Calculated properties

* Ga$_{4}$SiO$_{8}$ (C2/m): r2SCAN shear modulus G 89 GPa, E-modulus 231 GPa
* Sb$_{2}$Se$_{2}$S (R$\bar{3}$m): r2SCAN+rVV10 shear modulus G 23 GPa, E-modulus 56 GPa
* BaGa$_{4}$O$_{7}$ (C2/c): r2SCAN shear modulus G 37 GPa, E-modulus 99 GPa
* AgCuMgAlSe$_{4}$ (I$\bar{4}$): r2SCAN+rVV10 shear modulus G 12 GPa, E-modulus 33 GPa
* molybdic anhydride (MoO$_{3}$) (Amm2): r2SCAN+rVV10 shear modulus G 51 GPa, E-modulus 133 GPa
* CdInPS (R3m): r2SCAN shear modulus G 26 GPa, E-modulus 68 GPa
* Cu2SiTe3 (Cmc21): r2SCAN+rVV10 shear modulus G 29 GPa, E-modulus 74 GPa
* LaY$_{2}$Si$_{6}$N$_{11}$ (P4bm): r2SCAN shear modulus G 100 GPa, E-modulus 249 GPa
* RuO(OH) (P2$_{1}$/c): r2SCAN shear modulus G 96 GPa, E-modulus 249 GPa
* Ag$_{2}$MgSiO$_{4}$ (I$\bar{4}$): r2SCAN shear modulus G 19 GPa, E-modulus 54 GPa
* KCo$_{2}$P$_{2}$ (I4/mmm): r2SCAN shear modulus G 44 GPa, E-modulus 107 GPa
* TlGeTe$_{2}$ (P2$_{1}$/c): r2SCAN shear modulus G 7 GPa, E-modulus 18 GPa